DFT results

At the ωB97M-V//ωB97X-D3(BJ) level, the gas-phase dissociation AlMe(AsH3)⁺ → Al(AsH3) + CH3⁺ (remark: not checked against measurements) shows an energy change on dissociation at 0 K of 5.92 eV. According to ωB97M-V//ωB97X-D3(BJ), the gas-phase dissociation WF5(OEt)⁺ → WF4(OEt) + F⁺ (remark: not checked against measurements; the ion is at best metastable) has an energy change on dissociation at 0 K of 11.49 eV. At the ωB97M-V//ωB97X-D3(BJ) level, the gas-phase dissociation MoCl(OMe)⁺ → MoCl⁺ + OCH3 (remark: not checked against measurements) shows an energy change on dissociation at 0 K of 4.05 eV. According to ωB97M-V//ωB97X-D3(BJ), the gas-phase dissociation GeCl3(dmae)⁻ (rearranged) → GeCl3⁻ + dmae (dmae: 2-dimethylaminoethoxo) (remark: not checked against measurements) has an energy change on dissociation at 0 K of 1.43 eV. According to ωB97M-V//ωB97X-D3(BJ), the gas-phase dissociation SiH2(OiPr)⁻ → SiH(OiPr)⁻ + H (remark: not checked against measurements) has an energy change on dissociation at 0 K of 3.27 eV. At the ωB97M-V//ωB97X-D3(BJ) level, the gas-phase dissociation TaCl4(NHMe)⁺ → TaCl3(NHMe)⁺ + Cl (remark: not checked against measurements) shows an energy change on dissociation at 0 K of 1.52 eV. At the ωB97M-V//ωB97X-D3(BJ) level, removal of one neutral oxygen atom from gaseous SiOBr⁻ to leave SiBr⁻ (remark: not checked against measurements) shows an energy change on dissociation at 0 K of 7.65 eV. At the ωB97M-V//ωB97X-D3(BJ) level, the reaction CrO<sub>2</sub>Br<sub>2</sub>⁺(g, rearranged) → CrO<sub>2</sub>Br(g) + Br⁺(g) (remark: not checked against measurements; unsure, as CCSD(T) disagrees; the double hybrid and the other functionals disagree) shows an energy change on dissociation at 0 K of 3.16 eV. According to ωB97M-V//ωB97X-D3(BJ), the F⁻ + MgF dissociation channel of isolated MgF<sub>2</sub>⁻ (remark: not checked against measurements) has an energy change on dissociation at 0 K of 3.26 eV. At the ωB97M-V//ωB97X-D3(BJ) level, the CHF<sub>2</sub> + CH<sub>3</sub>⁺ product channel in the gas-phase dissociation of CH<sub>3</sub>CHF<sub>2</sub>⁺ (parent molecule: 1,1-difluoroethane) (remark: not checked against measurements) shows an energy change on dissociation at 0 K of 2.34 eV. At the ωB97M-V//ωB97X-D3(BJ) level, the gas-phase dissociation MoCl(NCMe)⁻ → Mo(NCMe) + Cl⁻ (NCMe: acetonitrile) (remark: not checked against measurements; spin-contaminated) shows an energy change on dissociation at 0 K of 1.69 eV. According to ωB97M-V//ωB97X-D3(BJ), the gas-phase dissociation WF(NH2)⁻ → W(NH2)⁻ + F (remark: not checked against measurements) has an energy change on dissociation at 0 K of 6.40 eV. At the ωB97M-V//ωB97X-D3(BJ) level, the Pt(CO)<sub>2</sub> + H<sub>2</sub>O⁺ product channel in the gas-phase dissociation of Pt(CO)<sub>2</sub>(OH<sub>2</sub>)⁺ (remark: not checked against measurements; a structure keeps a stray imaginary mode) shows an energy change on dissociation at 0 K of 4.82 eV. According to ωB97M-V//ωB97X-D3(BJ), the gas-phase dissociation GeH(OMe)3⁺ → Ge(OMe)3⁺ + H (remark: not checked against measurements) has an energy change on dissociation at 0 K of 1.10 eV. According to ωB97M-V//ωB97X-D3(BJ), removal of one neutral iodine atom from gaseous CBr<sub>2</sub>I<sub>2</sub>⁻ to leave CBr<sub>2</sub>I⁻ (remark: not checked against measurements) has an energy change on dissociation at 0 K of 1.13 eV. At the ωB97M-V//ωB97X-D3(BJ) level, the gas-phase dissociation RuH(PF3)4⁻ → RuH(PF3)3 + PF3⁻ (remark: not checked against measurements) shows an energy change on dissociation at 0 K of 5.54 eV. According to ωB97M-V//ωB97X-D3(BJ), the gas-phase dissociation NiF(acac)⁻ → NiF + acac⁻ (acac: acetylacetonato) (remark: not checked against measurements) has an energy change on dissociation at 0 K of 2.87 eV. According to ωB97M-V//ωB97X-D3(BJ), the gas-phase dissociation AsH2(SMe)⁻ → AsH2 + SMe⁻ (remark: not checked against measurements) has an energy change on dissociation at 0 K of 0.69 eV. At the ωB97M-V//ωB97X-D3(BJ) level, the gas-phase dissociation ReOBr⁻ → ReO⁻ + Br (remark: not checked against measurements) shows an energy change on dissociation at 0 K of 4.55 eV. According to ωB97M-V//ωB97X-D3(BJ), the gas-phase dissociation Ge(OMe)2⁻ → Ge(OMe) + OCH3⁻ (remark: not checked against measurements) has an energy change on dissociation at 0 K of 2.65 eV. According to ωB97M-V//ωB97X-D3(BJ), the O⁻ + NH dissociation channel of isolated HNO⁻ (remark: not checked against measurements) has an energy change on dissociation at 0 K of 4.02 eV. At the ωB97M-V//ωB97X-D3(BJ) level, the gas-phase dissociation LaCl3(NHMe2)⁺ (in loosely held pieces) → LaCl2(NHMe2) + Cl⁺ (remark: not checked against measurements) shows an energy change on dissociation at 0 K of 9.89 eV. According to ωB97M-V//ωB97X-D3(BJ), the gas-phase dissociation WMe6⁺ (rearranged) → WMe5⁺ + CH3 (remark: not checked against measurements) has an energy change on dissociation at 0 K of 2.23 eV. According to ωB97M-V//ωB97X-D3(BJ), the H⁻ + ZrH<sub>2</sub>(SH) dissociation channel of isolated ZrH<sub>3</sub>(SH)⁻ (remark: not checked against measurements) has an energy change on dissociation at 0 K of 3.51 eV. According to ωB97M-V//ωB97X-D3(BJ), gas-phase cleavage of the parent ion WCl(NH<sub>2</sub>)⁺ into the fragment ion W(NH<sub>2</sub>)⁺ and atomic Cl (remark: not checked against measurements) has an energy change on dissociation at 0 K of 4.20 eV. At the ωB97M-V//ωB97X-D3(BJ) level, the gas-phase dissociation Ru(CO)(NH3)⁻ → Ru(NH3)⁻ (as loosely held pieces) + CO (remark: not checked against measurements) shows an energy change on dissociation at 0 K of 2.51 eV. At the ωB97M-V//ωB97X-D3(BJ) level, cleavage of free Ir(C<sub>2</sub>H<sub>4</sub>)(CO)⁺ into Ir(C<sub>2</sub>H<sub>4</sub>) and CO with the charge remaining on Ir(C<sub>2</sub>H<sub>4</sub>) (remark: not checked against measurements) shows an energy change on dissociation at 0 K of 1.94 eV. At the ωB97M-V//ωB97X-D3(BJ) level, the gas-phase dissociation SnH2(thf)⁺ (in loosely held pieces) → SnH(thf)⁺ + H (thf: tetrahydrofuran) (remark: not checked against measurements) shows an energy change on dissociation at 0 K of 1.80 eV. At the ωB97M-V//ωB97X-D3(BJ) level, the gas-phase dissociation Rh(EtCp)(CO)2⁺ → Rh(EtCp)(CO) + CO⁺ (remark: not checked against measurements; a ground state's spin is unsure) shows an energy change on dissociation at 0 K of 9.24 eV. According to ωB97M-V//ωB97X-D3(BJ), the dissociation of isolated VS⁻ to the V⁻ + S limit (remark: not checked against measurements; a ground state's spin is unsure; spin-contaminated) has an energy change on dissociation at 0 K of 5.01 eV. At the ωB97M-V//ωB97X-D3(BJ) level, gas-phase cleavage of the parent ion IrI<sub>2</sub>⁺ into the fragment ion IrI⁺ and atomic I (remark: not checked against measurements; includes a large, rough spin-orbit shift; a ground state's spin is unsure) shows an energy change on dissociation at 0 K of 2.10 eV. At the ωB97M-V//ωB97X-D3(BJ) level, the gas-phase dissociation Si(CH2Ph)Cl3⁻ → SiCl3 + CH2Ph⁻ (remark: not checked against measurements) shows an energy change on dissociation at 0 K of 3.07 eV.